Simulation summary

## TmCoSn(001) surface [Pnma], top layer Tm, then Sn
r2SCAN meta-GGA results
surface formation energy: 1.67 J/m²

## Ca5Ga3(101) surface [I4/mcm], top layer half a plane of Ca, then Ca and Ga
r2SCAN meta-GGA results
surface formation energy: 0.82 J/m²

## Zr(PO4)F [C2/c], fluorine-on-oxygen antisite, Wyckoff site 8f, x = 0.16, y = 0.01, z = 0.41, optimal growth conditions for forming this defect
r2SCAN with HSE06 band edges results
formation energy ΔE_f with the Fermi level at the center of the bandgap: 0.25 eV

## AgMo3O6(PO4)2(10-1) surface [P2_1/m], top layer Ag (out of AgMo), then 2 O, Mo, O, O, O, O, Mo (out of AgMo) and P
r2SCAN+U results
local magnetic moment of the topmost Mo atoms: 0.00 μ_B

## SrSnSi3O9 [P-6c2], nitrogen atom occupying an oxygen lattice site, Wyck. 6k, x/a = 0.42, y/b = 0.29, z/c = 0.25
r2SCAN with HSE06 band edges results
remark: further charges may be stable
(0/-1) level relative to the valence band maximum: 2.78 eV
(0/-1) level's depth below the conduction band minimum: 2.95 eV

## Ta2FePtSn2 [I-42d], nitrogen atom occupying a tin lattice site
r2SCAN with HSE06 band edges results
remark: further charges may be stable
(+1/-1) level relative to the valence band maximum: 0.52 eV
(+1/-1) level's depth below the conduction band minimum: 0.88 eV
(-1/-3) level relative to the valence band maximum: 0.58 eV
(-1/-3) level's depth below the conduction band minimum: 0.83 eV

## AlICl6 [P2_1], selenium atom occupying a chlorine lattice site, Wyck. 2a, frac. coords. 0.31 0.71 0.47
r2SCAN+rVV10 with HSE06 band edges results
remark: further charges may be stable
(0/-1) level relative to the valence band maximum: 2.10 eV
(0/-1) level's depth below the conduction band minimum: 1.33 eV

## B20 cobalt monosilicide [P2_13], dilute solid solution of strontium
r2SCAN meta-GGA results
remark: it replaces Si
enthalpy of dissolution per solute atom at saturation: 6.23 eV
relaxation volume ΔV_rel: 18.6 Å³ per solute atom

## ScRhO3(10-1) surface [P2_1/c], top layer half a plane of O, then Sc, from the bulk band edges
r2SCAN meta-GGA results
electron affinity: 3.32 eV

## Cu2O3 (copper(III) oxide) [Fdd2], vanadium atom occupying a copper lattice site
r2SCAN with HSE06 band edges results
remark: further charges may be stable
number of unpaired spins in charge state +2: 0.00
number of unpaired spins in charge state +1: 1

## anti-Ruddlesden-Popper Sr4P2O(101) surface [I4/mmm], top layer half a plane of SrO, then Sr, from the bulk band edges
HSE06 hybrid DFT results
electron affinity: 0.77 eV

## alpha-alumina, oxygen–germanium defect pair (O_i–Ge_Al)
HSE06 hybrid DFT results
binding energy E_b (Fermi level in the middle of the gap, isolated defects minus complex): 0.50 eV
binding energy E_b (neutral defects, isolated defects minus complex): 1.69 eV

## ZnSe (zinc selenide), chlorine atom occupying a selenium lattice site
HSE06 hybrid DFT results
net spin moment at charge +1: 0 μ_B

## SrP3(110) surface [C2/m], top layer Sr, then P
r2SCAN meta-GGA results
surface formation energy: 0.77 J/m²

## Hg3BeTe4 [I-42m], tellurium-site vacancy, at the allowed chemical potentials that minimize its formation energy
r2SCAN+rVV10 with HSE06 band edges results
remark: further charges may be stable
formation energy at the VBM for charge state +2: 0.82 eV
formation energy at the VBM for charge state 0: 1.18 eV
formation energy at the VBM for charge state -1: 2.12 eV
formation energy at the VBM for charge state -2: 2.56 eV
formation energy at the VBM for charge state -3: 4.06 eV

## Rh4Si5 [P2_1/m], dilute solid solution of copper
r2SCAN meta-GGA results
remark: it replaces Si
enthalpy of dissolution per solute atom at saturation: 0.06 eV
relaxation volume ΔV_rel: -1.5 Å³ per solute atom

## monoclinic hafnium oxide [P2_1/c], tantalum–tin defect pair (Ta_Hf–Sn_Hf)
HSE06 hybrid DFT results
remark: some electrons of Sn_Hf–Ta_Hf(-2) may be the host's own
net spin moment at charge -2: 1 μ_B

## ZnTi(BO3)2 [P2_1/c], silicon atom occupying a boron lattice site
r2SCAN with HSE06 band edges results
remark: further charges may be stable
luminescence band width at 300 K for capture of a hole by the defect with charge 0: 0.69 eV

## AgCu2TaSe4(100) surface [P-42m], top layer half a plane of Cu, then 2 Se, from the bulk band edges
HSE06 hybrid DFT results
electron affinity: 2.75 eV

## InGaZnO4 (IGZO) [P2/m], vacancy–aluminum defect pair (V_Ga–Al_Ga), ordered alloy phase
HSE06 hybrid DFT results
remark: Al_Ga–v_Ga can rearrange into a lower defect
(-2/-3) level relative to the valence band maximum: 1.67 eV
(-2/-3) level's depth below the conduction band minimum: 1.32 eV

## Sc6Ir7Al16(110) surface [Fm-3m], top layer half a plane of Al, then 2 Sc
r2SCAN meta-GGA results
WF: 4.12 eV

## Sn5TeSe4(110) surface [I4], top layer half a plane of SnTe, then SnSe
r2SCAN+rVV10 results
direction-averaged surface stress (tensile positive): 0.1 N/m

## BaMnP2O7 [P-1]
r2SCAN+U results
calculated smallest valence-to-conduction band separation at the same k-point: 4.57 eV

## BaSb2F12 (barium hexafluoroantimonate) [P-1], fluorine-site vacancy, lattice site 2i, frac. coords [0.46, 0.78, 0.09]
HSE06 hybrid DFT results
remark: further charges may be stable
(+1/0) level relative to the valence band maximum: 5.04 eV
(+1/0) level's depth below the conduction band minimum: 2.34 eV
(0/-1) level relative to the valence band maximum: 5.52 eV
(0/-1) level's depth below the conduction band minimum: 1.87 eV

## MgMnGa2O6 [R3], (11-20) surface, ending in O over O, O and MgMnGa2, from the bulk band edges
HSE06 hybrid DFT results
E_vac − E_VBM: 8.66 eV

## C [Fd-3m], As on C's site next to O on C's site
HSE06 hybrid DFT results
remark: As_C–O_C(-1) is lower with its parts further apart
binding energy E_b (Fermi level at the conduction band minimum, isolated defects minus complex): 5.29 eV

## Mg2SnGeP4(001) surface [I-4], top layer half a plane of P, then MgSn, from the bulk band edges
r2SCAN meta-GGA results
E_vac − E_VBM: 5.63 eV

## Ba2TiO4 [P21/c], F on O's site, site 4e at 0.28 0.01 0.57
r2SCAN with HSE06 band edges results
remark: further charges may be stable
number of unpaired spins in charge state +1: 0.00
number of unpaired spins in charge state 0: 1
number of unpaired spins in charge state -1: 0.00

## TiGeO4 [Cmmm], chlorine atom occupying an oxygen lattice site, site multiplicity 4, Wyckoff letter h, frac. coords 0.2 0 0.5
r2SCAN with HSE06 band edges results
remark: further charges may be stable
(+1/0) level relative to the valence band maximum: 2.75 eV
(+1/0) level's depth below the conduction band minimum: 0.14 eV

## HfZr5N6(10-1) surface [C2/m], top layer HfZr5N6, then HfZr5N6
r2SCAN meta-GGA results
perpendicular relaxation of the outermost nitrogen atoms away from the slab's central plane: 0.06 Å
perpendicular relaxation of the outermost hafnium atoms away from the slab's central plane: -0.12 Å
perpendicular relaxation of the outermost zirconium atoms away from the slab's central plane: -0.12 Å

## PdVS2(0001) surface [P-6m2], top layer S, then V and, on the other side, top layer Pd, then S
r2SCAN meta-GGA results
mean specific surface energy: 1.25 J/m²
directionally averaged mean tensile surface stress f: -0.1 N/m

## MgZnO2(110) surface [I-42d], top layer MgZnO2, then MgZnO2
r2SCAN meta-GGA results
perpendicular relaxation of the outermost oxygen atoms away from the slab's central plane: -0.03 Å
perpendicular relaxation of the outermost magnesium atoms away from the slab's central plane: -0.12 Å
perpendicular relaxation of the outermost zinc atoms away from the slab's central plane: -0.25 Å